DFT results

At the transition-state theory on ωB97M-V//r²SCAN+rVV10 level, the reaction O-H* + Hf(NO3)4 → O-Hf(NO3)3* + HNO3 on amorphous HfO2 with 6.7 OH per nm² (1.19 nm² cell, gas at 10 Pa) (remark: r2SCAN+rVV10 missed its lab check on sticking probabilities; a lower, reacted state exists; one patch of a glass that a learned potential made) shows a log10 of the net rate per site in s⁻¹ at 150 °C, for this reaction in the absence of competing ones of 1.9, a log10 of the net rate per site in s⁻¹ at 250 °C, for this reaction in the absence of competing ones of 3.7, a log10 of the net rate per site in s⁻¹ at 350 °C, for this reaction in the absence of competing ones of 4.0 and a log10 of the net rate per site in s⁻¹ at 450 °C, for this reaction in the absence of competing ones of 4.0.
At the transition-state theory on ωB97M-V//r²SCAN+rVV10 level, the reaction Ru(dmbd)(CO)3 → Ru(dmbd)(CO)2* + CO (Ru(dmbd)(CO)3 = tricarbonyl(2,3-dimethylbutadiene)ruthenium) at a full inhibitor layer of (dimethylamino)trimethylsilane (bound by SiMe3(NMe2) + H* → SiC3H9* + C2H7N; 0.7 per nm²) on methylated amorphous SiO2 (a model of SiOCH), with 2.8 Si-CH3 and 1.4 OH per nm² (1.45 nm² cell, gas at 10 Pa) (remark: not checked against measurements; a product has no bond to the surface, and might desorb; from a constrained structure, not a true saddle; one patch of a glass that a learned potential made; the slab may have a lower form; with estimated vibrations) shows a log10 of the net rate per site in s⁻¹ at 150 °C, for this reaction in the absence of competing ones of -14.1, a log10 of the net rate per site in s⁻¹ at 250 °C, for this reaction in the absence of competing ones of -11.7 and a log10 of the net rate per site in s⁻¹ at 350 °C, for this reaction in the absence of competing ones of -10.1.
At the transition-state theory on r²SCAN+rVV10 level, the reaction O-H* + GeH4 → O-GeH3* + H2 on amorphous Al2O3 surface bearing 7.2 OH groups per nm² (1.11 nm² cell, gas at 10 Pa) (remark: this method missed its lab check on sticking probabilities; a higher saddle may lie on the way; a lower path may exist; includes a surface proton's move; one patch of a glass that a learned potential made; other bonds change too; the slab has a lower form) shows a log10 of the net rate per site in s⁻¹ at 150 °C, for this reaction in the absence of competing ones of -14.2, a log10 of the net rate per site in s⁻¹ at 250 °C, for this reaction in the absence of competing ones of -11.4, a log10 of the net rate per site in s⁻¹ at 350 °C, for this reaction in the absence of competing ones of -9.4 and a log10 of the net rate per site in s⁻¹ at 450 °C, for this reaction in the absence of competing ones of -8.0.
At the transition-state theory on optB88-vdW//r²SCAN+rVV10 level, the reaction [C5H4N]* + Ru(dmbd)(CO)3 → [C5H4N]Ru(dmbd)(CO)2* + CO (Ru(dmbd)(CO)3 = tricarbonyl(2,3-dimethylbutadiene)ruthenium) at a full inhibitor layer of pyridine (bound by pyridine → C5H4N* + ½ H2; 4.5 per nm²) on bare TiN(100) surface (1.78 nm² cell, gas at 10 Pa) (remark: not checked against measurements; a structure isn't fully relaxed; from a constrained structure, not a true saddle; its electronic state is in doubt; the final products' energy is unknown; with estimated vibrations) shows a log10 of the net rate per site in s⁻¹ at 150 °C, for this reaction in the absence of competing ones of -70.3, a log10 of the net rate per site in s⁻¹ at 250 °C, for this reaction in the absence of competing ones of -57.5 and a log10 of the net rate per site in s⁻¹ at 350 °C, for this reaction in the absence of competing ones of -48.8.
According to transition-state theory on r²SCAN+rVV10, the reaction N-H* + Hf(NMe2)4 → N-Hf(NMe2)3* + HNMe2 (Hf(NMe2)4 = tetrakis(dimethylamido)hafnium) on a-Si2N2O surface with 1.7 NH2 nm⁻², 3.4 OH nm⁻² and 3.4 NH nm⁻² (1.18 nm² cell, gas at 10 Pa) (remark: this method missed its lab check on sticking probabilities; crowded by its periodic images; its edge-sharing tetrahedra may be unusually reactive; one patch of a glass that a learned potential made; the adsorbed molecule has a nearly broken bond; the saddle may be that of another motion; the slab has a lower form; with estimated vibrations) has a log10 of the net rate per site in s⁻¹ at 150 °C, for this reaction in the absence of competing ones of 1.7, a log10 of the net rate per site in s⁻¹ at 250 °C, for this reaction in the absence of competing ones of -0.4, a log10 of the net rate per site in s⁻¹ at 350 °C, for this reaction in the absence of competing ones of -1.8 and a log10 of the net rate per site in s⁻¹ at 450 °C, for this reaction in the absence of competing ones of -2.8.
According to transition-state theory on r²SCAN+rVV10, the reaction Mo(PhEt)2 → C16H19Mo* + H* (by C-H scission; Mo(PhEt)2 = bis(ethylbenzene)molybdenum) at a full inhibitor layer of ethanol (bound by EtOH → C2H5O* + ½ H2; 5.9 per nm²), less one molecule per cell, on bare Mo(110) (1.54 nm² cell, gas at 10 Pa) (remark: not checked against measurements; an unconfirmed saddle; assumes that the H is carried off; the inhibitors move aside, over an unknown barrier; the reference layer relaxed to a lower form; with estimated vibrations) has a log10 of the net rate per site in s⁻¹ at 150 °C, for this reaction in the absence of competing ones of -1.8, a log10 of the net rate per site in s⁻¹ at 250 °C, for this reaction in the absence of competing ones of -1.9 and a log10 of the net rate per site in s⁻¹ at 350 °C, for this reaction in the absence of competing ones of -1.9.
At the transition-state theory on HSE06-D3(BJ)//r²SCAN+rVV10 level, the reaction [C2H3O2]* + MoCl5 → Cl* + [C2H3O2]MoCl4* at a full inhibitor layer of acetic acid (bound by AcOH + OH* → C2H3O2* + H2O; 5.7 per nm²), less one molecule per cell, on model of the native oxide film on cobalt, wurtzite CoO(0001) with bridging OH at a surface density of 5.7 nm⁻² (1.40 nm² cell, gas at 10 Pa) (remark: not checked against measurements; from a constrained structure, not a true saddle; its electronic state is in doubt; other bonds change too; the product can fall back, so it assumes a further step that takes 1 s; with estimated vibrations) shows a log10 of the net rate per site in s⁻¹ at 250 °C, for this reaction in the absence of competing ones of -9.9, a log10 of the net rate per site in s⁻¹ at 400 °C, for this reaction in the absence of competing ones of -10.7 and a log10 of the net rate per site in s⁻¹ at 550 °C, for this reaction in the absence of competing ones of -11.2.
According to transition-state theory on r²SCAN+rVV10, the reaction [C5H14NSi]* + Hf(OtBu)4 → OtBu* + [C5H14NSi]Hf(OtBu)3* (Hf(OtBu)4 = tetrakis(tert-butoxo)hafnium) at a full inhibitor layer of (dimethylamino)trimethylsilane (bound by SiMe3(NMe2) → SiC5H14N* + ½ H2; 2.0 per nm²) on clean W(110) (1.48 nm² cell, gas at 10 Pa) (remark: not checked against measurements; from a constrained structure, not a true saddle; the final products' energy is unknown; with estimated vibrations) has a log10 of the net rate per site in s⁻¹ at 150 °C, for this reaction in the absence of competing ones of -32.6, a log10 of the net rate per site in s⁻¹ at 250 °C, for this reaction in the absence of competing ones of -27.8 and a log10 of the net rate per site in s⁻¹ at 350 °C, for this reaction in the absence of competing ones of -24.5.
According to transition-state theory on rev-vdW-DF2//r²SCAN+rVV10, the reaction [C2H3O2]* + Mo(C6H6)2 → [C2H3O2]Mo(C6H6)* + C6H6 at a full inhibitor layer of acetic acid (bound by AcOH + NH2* → C2H3O2* + NH3; 4.3 per nm²) on amorphous Si3N4 with 4.3 NH2 and 4.3 NH per nm² (1.16 nm² cell, gas at 10 Pa) (remark: not checked against measurements; a structure isn't fully relaxed; from a constrained structure, not a true saddle; its edge-sharing tetrahedra may be unusually reactive; one patch of a glass that a learned potential made; the product can fall back, so it assumes a further step that takes 1 s; the slab has a lower form; the true top may be higher; with estimated vibrations) has a log10 of the net rate per site in s⁻¹ at 150 °C, for this reaction in the absence of competing ones of -13.3, a log10 of the net rate per site in s⁻¹ at 250 °C, for this reaction in the absence of competing ones of -10.2 and a log10 of the net rate per site in s⁻¹ at 350 °C, for this reaction in the absence of competing ones of -8.0.
According to transition-state theory on rev-vdW-DF2//r²SCAN+rVV10, the reaction Ru(tmm)(CO)3 → Ru(tmm)(CO)2* + CO (Ru(tmm)(CO)3 = tricarbonyl(trimethylenemethane)ruthenium) at a full inhibitor layer of acetic acid (bound by AcOH + OH* → C2H3O2* + H2O; 4.1 per nm²) on amorphous TiO2 surface bearing 4.1 OH groups per nm² (1.46 nm² cell, gas at 10 Pa) (remark: not checked against measurements; an unconfirmed saddle; one patch of a glass that a learned potential made; with estimated vibrations) has a log10 of the net rate per site in s⁻¹ at 150 °C, for this reaction in the absence of competing ones of -16.7, a log10 of the net rate per site in s⁻¹ at 250 °C, for this reaction in the absence of competing ones of -13.7 and a log10 of the net rate per site in s⁻¹ at 350 °C, for this reaction in the absence of competing ones of -11.6.
According to transition-state theory on optB88-vdW//r²SCAN+rVV10, the reaction O-H* + RuO4 → O-RuO3(OH)* on hydroxylated ZrO2(-111) in the monoclinic phase, with 4.5 bridging OH/nm² (1.33 nm² cell, gas at 10 Pa) (remark: r2SCAN+rVV10 missed its lab check on sticking probabilities; includes a rearrangement of the surface; other bonds change too; the product can fall back, so it assumes a further step that takes 1 s) has a log10 of the net rate per site in s⁻¹ at 150 °C, for this reaction in the absence of competing ones of -1.8, a log10 of the net rate per site in s⁻¹ at 250 °C, for this reaction in the absence of competing ones of -3.5, a log10 of the net rate per site in s⁻¹ at 350 °C, for this reaction in the absence of competing ones of -5.0 and a log10 of the net rate per site in s⁻¹ at 450 °C, for this reaction in the absence of competing ones of -6.1.
According to transition-state theory on HSE06-D3(BJ)//r²SCAN+rVV10, the reaction C5H7O2* + H2 → Hacac + H* at a full inhibitor layer of acetylacetone (enol) (bound by Hacac + OH* → C5H7O2* + H2O; 3.1 per nm²) on amorphous Ta2O5 with 4.7 OH per nm² (1.27 nm² cell, gas at 10 Pa) (remark: r2SCAN+rVV10 missed its lab check on layers' densities and losses; one patch of a glass that a learned potential made; the loss may only thin the layer; the slab has a lower form) has a log10 of the net rate per site in s⁻¹ at 150 °C, for this reaction in the absence of competing ones of -15.2, a log10 of the net rate per site in s⁻¹ at 250 °C, for this reaction in the absence of competing ones of -10.6, a log10 of the net rate per site in s⁻¹ at 350 °C, for this reaction in the absence of competing ones of -7.5 and a log10 of the net rate per site in s⁻¹ at 450 °C, for this reaction in the absence of competing ones of -5.3.
At the transition-state theory on r²SCAN+rVV10 level, the reaction Ge-H* + PCl3 → Ge-Cl* + PHCl2 on H/Ge(100)-(2×1) at one H per dimer atom (1.28 nm² cell, gas at 10 Pa) (remark: this method missed its lab check on sticking probabilities) shows a log10 of the net rate per site in s⁻¹ at 150 °C, for this reaction in the absence of competing ones of -9.7, a log10 of the net rate per site in s⁻¹ at 250 °C, for this reaction in the absence of competing ones of -7.7, a log10 of the net rate per site in s⁻¹ at 350 °C, for this reaction in the absence of competing ones of -6.3 and a log10 of the net rate per site in s⁻¹ at 450 °C, for this reaction in the absence of competing ones of -5.3.
According to transition-state theory on r²SCAN+rVV10, the reaction Ru(EtCp)2 → Ru(EtCp)* + EtCp* (Ru(EtCp)2 = bis(ethylcyclopentadienyl)ruthenium) at a full inhibitor layer of butylphosphonic acid (bound by BuPO3H2 → PC4H10O3* + ½ H2; 5.4 per nm²) on bare Cu(111) (1.48 nm² cell, gas at 10 Pa) (remark: not checked against measurements; a surface atom is drawn up, over an unknown barrier; from a constrained structure, not a true saddle; the final products' energy is unknown; with estimated vibrations) has a log10 of the net rate per site in s⁻¹ at 150 °C, for this reaction in the absence of competing ones of -50.9, a log10 of the net rate per site in s⁻¹ at 250 °C, for this reaction in the absence of competing ones of -41.3 and a log10 of the net rate per site in s⁻¹ at 350 °C, for this reaction in the absence of competing ones of -34.7.
According to transition-state theory on rev-vdW-DF2//r²SCAN+rVV10, the reaction Ru(cymene)(chd) → Ru(cymene)* + chd* (Ru(cymene)(chd) = (1,3-cyclohexadiene)(p-cymene)ruthenium) at a full inhibitor layer of (dimethylamino)trimethylsilane (bound by SiMe3(NMe2) → SiC5H14N* + ½ H2; 1.9 per nm²), less one molecule per cell, on clean Ru(0001) (1.57 nm² cell, gas at 10 Pa) (remark: not checked against measurements; a spectator ligand has slipped on or left its metal; an unconfirmed saddle; the product can fall back, so it assumes a further step that takes 1 s; with estimated vibrations) has a log10 of the net rate per site in s⁻¹ at 150 °C, for this reaction in the absence of competing ones of -4.4, a log10 of the net rate per site in s⁻¹ at 250 °C, for this reaction in the absence of competing ones of -3.4 and a log10 of the net rate per site in s⁻¹ at 350 °C, for this reaction in the absence of competing ones of -4.1.
At the transition-state theory on HSE06-D3(BJ)//r²SCAN+rVV10 level, the reaction Si-H* + aniline → Si-NHPh* + H2 on H-terminated 4H-SiC(0001) (one H per surface Si atom) (0.98 nm² cell, gas at 10 Pa) (remark: r2SCAN+rVV10 missed its lab check on sticking probabilities; on the hexagonally stacked one of this polytype's two terraces) shows a log10 of the net rate per site in s⁻¹ at 150 °C, for this reaction in the absence of competing ones of -17.1, a log10 of the net rate per site in s⁻¹ at 250 °C, for this reaction in the absence of competing ones of -14.0, a log10 of the net rate per site in s⁻¹ at 350 °C, for this reaction in the absence of competing ones of -11.9 and a log10 of the net rate per site in s⁻¹ at 450 °C, for this reaction in the absence of competing ones of -10.4.
According to transition-state theory on ωB97M-V//r²SCAN+rVV10, the reaction Mo(CO)6 → Mo(CO)5* + CO on OH- and H-passivated Si(100)-(2×1) with one of each on every dimer and the OH groups lined up on a single side of the row (1.18 nm² cell, gas at 10 Pa) (remark: r2SCAN+rVV10 missed its lab check on sticking probabilities) has a log10 of the net rate per site in s⁻¹ at 150 °C, for this reaction in the absence of competing ones of -11.0, a log10 of the net rate per site in s⁻¹ at 250 °C, for this reaction in the absence of competing ones of -9.0, a log10 of the net rate per site in s⁻¹ at 350 °C, for this reaction in the absence of competing ones of -7.6 and a log10 of the net rate per site in s⁻¹ at 450 °C, for this reaction in the absence of competing ones of -6.5.